Calculated properties

r2SCAN+U shifted to the HSE06 gap run on laihunite (Fe3Si2O8) finished: long-wavelength refractive index = 1.96, high-frequency dielectric constant = 3.86, real refractive index (589 nm) = 2.03, birefringence Δn at long wavelengths = 0.031, birefringence Δn at 589 nm = 0.030, lowest photon energy with direct absorption coefficient α_dir ≥ 1 μm⁻¹ = 1.97 eV
r2SCAN run on Al6Mn2Hf3 in Pmmn, #59 finished: net magnetization = 0.0 μ_B/atom
r2SCAN+rVV10 run on CeCaRb2Se4 in P2/m, #10 finished: effective mass of electrons = 35.00 m_e
r2SCAN run on MoW6Nb in Cmmm, #65 finished: average interband dielectric loss factor ε″ over the 800–2500 nm band = 26